Calculated properties

compound & case & theory & remark & result \\
\hline
neutral Ge atom interacting with a neutral Sb atom in vacuum & zero of energy at infinitely separated atoms, lowest electronic state obtained & scalar-relativistic LDA & not checked against measurements & interatomic potential at 2.2 Å -3.507 eV \\
neutral Ne atom interacting with a neutral Ge atom in vacuum & zero of energy at infinitely separated atoms, lowest electronic state obtained & scalar-relativistic LDA & not checked against measurements & interatomic potential at 1.6 Å 2.794 eV; interatomic potential at 1.8 Å 1.088 eV; interatomic potential at 2 Å 0.355 eV; interatomic potential at 2.2 Å 0.052 eV; interatomic potential at 2.4 Å -0.059 eV; interatomic potential at 2.6 Å -0.086 eV \\
neutral K atom interacting with a neutral Ru atom in vacuum & zero of energy at infinitely separated atoms, lowest electronic state obtained & scalar-relativistic CCSD(T) & not checked against measurements & interatomic potential at 0.7 Å 517.2 eV; interatomic potential at 0.8 Å 306.6 eV; interatomic potential at 0.9 Å 184.3 eV; interatomic potential at 1 Å 114.5 eV; interatomic potential at 1.1 Å 73.33 eV; interatomic potential at 1.2 Å 47.55 eV \\
an isolated pair of neutral Na and Sc atoms & lowest electronic state found, relative to the separate atoms & scalar-relativistic ωB97M-V & not checked against measurements & interatomic potential at 1.5 Å 9.351 eV; interatomic potential at 1.6 Å 6.564 eV; interatomic potential at 1.8 Å 3.457 eV; interatomic potential at 2 Å 1.948 eV; interatomic potential at 2.2 Å 1.126 eV; interatomic potential at 2.4 Å 0.657 eV \\
neutral Ne atom interacting with a neutral Mg atom in vacuum & zero of energy at infinitely separated atoms, lowest electronic state obtained & scalar-relativistic CCSD(T) & not checked against measurements & interatomic potential at 2.4 Å 0.359 eV; interatomic potential at 2.6 Å 0.234 eV; interatomic potential at 2.8 Å 0.147 eV; interatomic potential at 3 Å 0.090 eV; interatomic potential at 3.25 Å 0.045 eV \\
neutral Zn atom interacting with a neutral Hg atom in vacuum & zero of energy at infinitely separated atoms, lowest electronic state obtained & scalar-relativistic Hartree-Fock & not checked against measurements & interatomic potential at 0.35 Å 8358.5 eV; interatomic potential at 0.4 Å 5718.8 eV; interatomic potential at 0.45 Å 4042.9 eV; interatomic potential at 0.5 Å 2907.6 eV; interatomic potential at 0.6 Å 1529.0 eV; interatomic potential at 0.7 Å 850.7 eV \\
neutral N atom interacting with a neutral Ca atom in vacuum & zero of energy at infinitely separated atoms, lowest electronic state obtained & scalar-relativistic LDA & not checked against measurements & interatomic potential at 0.1 Å 10330.6 eV; interatomic potential at 0.125 Å 7253.9 eV; interatomic potential at 0.15 Å 5352.9 eV; interatomic potential at 0.2 Å 3165.5 eV; interatomic potential at 0.25 Å 1993.0 eV; interatomic potential at 0.3 Å 1319.1 eV \\
neutral Cs atom interacting with a neutral Os atom in vacuum & zero of energy at infinitely separated atoms, lowest electronic state obtained & scalar-relativistic Hartree-Fock & not checked against measurements & interatomic potential at 0.9 Å 532.8 eV; interatomic potential at 1 Å 341.1 eV; interatomic potential at 1.1 Å 220.2 eV \\